formula & symmetry & method & BP–BAs mixing energy (P63mc endmembers as reference) [meV per atom] \\
\hline
B2AsP & Pmc2_1, orthorhombic & GFN1-xTB (tight binding) & 10.77 \\